1. ordered Si0.5Sn0.5(100) surface (Pmna, no. 53), hydrogen-terminated film, 6.3 Å thick: LDA ionization potential (IP) 4.75 eV
2. Ag1 F4 Mg1 (P2_1/c, no. 14): HSE06 electronic DOS in a window of about ±0.4 eV centered on the Fermi energy 0.211 states/eV per atom
3. Hf1 Mg1 Sc1, (100)-oriented film, t ≈ 8 Å, outermost Mg atoms replaced with Ag: HSE06 electronic DOS in a window of about ±0.2 eV centered on the Fermi energy 0.938 states/eV per atom
4. In2V2O7 (C2/m): r2SCAN (remark: without LO-TO splitting) ω_max(Γ) 789 1/cm
5. Br2 Cs2 I4 Nb1 (I4/mmm, no. 139), neutral Br self-interstitial (Br_i), 36-atom supercell, referenced to the pure elements: LDA (remark: doubtful: it includes the strain energy of another functional's geometry) ΔE_f -0.81 eV
6. InTeI (C2/m), Br substituting for I, 1 in 12: r²SCANh calculated widest DOS gap near the Fermi level E_F 1.954 eV, calculated gap between the highest occupied and lowest unoccupied levels 1.954 eV
7. Pd4NiAl5 (P4/mmm), (110) surface, 6.3 Å film: r2SCAN γ_surf 1.42 J m⁻²
8. disilicon carbide (I-4m2, no. 119), Bi substituting for Si (Bi_Si) (next to 4 C), 1/20 substitution: TM (remark: doubtful: it includes the strain energy of another functional's geometry) substitution energy 3.99 eV
9. Ba2 Cl6 Sr1 (P-62m, no. 189): PBEsol formation energy -2.62 eV atom⁻¹
10. Al1 B2 P3 (P6_3mc, no. 186), Ga substituting for B (Ga_B) (site 2 of 2), 1/16 substitution: PBEsol substitution energy 0.42 eV
11. As2 Ga3 In3 Sb4 (P3m1, no. 156): PBE0 (remark: doubtful) calculated widest DOS gap near the Fermi level E_F 0.819 eV, calculated gap between the highest occupied and lowest unoccupied levels 0.819 eV
12. C1 N2 Ti3(110) surface (Cmcm, no. 63), 8.0-Å-thick slab: r2SCAN workfunction 3.62 eV
13. ordered AlP0.5As0.5 (R3, no. 146), Ge substituting for Al (Ge_Al) (site 3 of 4), 1/16 substitution: LDA (remark: doubtful) total spin magnetic moment of the cell 0.001 μB, largest atomic spin magnetic moment 0.000 μB
14. L12 NbRh3, Si substituting for Rh (Si_Rh), with 8.33% silicon: WC electronic DOS in a window of about ±0.4 eV centered on the Fermi energy 0.475 states/eV per atom
15. C1 S5 Ta4 (C2/m, no. 12): r2SCAN electronic DOS in a window of about ±0.2 eV centered on the Fermi energy 0.179 states/eV per atom
16. As1 Ba1 P1 Sb1 (C2, no. 5): MACE-MPA-0 (machine-learned potential) volume 29.8 A^3/atom
17. Hf3TiC2N2 (P4/mmm), neutral C vacancy (next to 6 Hf), 32-atom cell: r²SCAN+SOC electronic DOS in a window of about ±0.4 eV centered on the Fermi energy 0.320 states/eV per atom
18. As1 S1 Zr1 (C2/m, no. 12), neutral Zr monovacancy (V_Zr), simulation box of 30 atoms: HISS electronic DOS in a window of about ±0.4 eV centered on the Fermi energy 0.156 states/eV per atom
19. Au1 Ir1 Ti4(110) surface (P4/mmm, no. 123), 4.3-Å-thick slab: PBEsol γ_surf 2.16 J m⁻²
20. Rh2Sn (Pnma), (110) surface, 6.7 Å film: PBEsol γ_surf 1.84 J m⁻²
21. RhHg2 (P4/mmm), neutral Hg vacancy, 24-atom cell: r²SCAN+SOC electronic DOS in a window of about ±0.4 eV centered on the Fermi energy 0.473 states/eV per atom
22. rhodium(III) bromide (C2/m, no. 12), two-dimensional (2D) nanosheet, layer count 4: rVV10 conduction-band effective mass 1.73 m₀
23. cubic perovskite BaMoO3, Mn substituting for Mo (Mn_Mo), 1/8 substitution: r²SCAN+rVV10 (remark: doubtful) substitution energy -0.69 eV
24. ordered Mg0.5Cd0.25Hg0.25Te (I-4, no. 82): PBEsol calculated widest DOS gap near the Fermi level E_F 1.105 eV, calculated gap between the highest occupied and lowest unoccupied levels 1.105 eV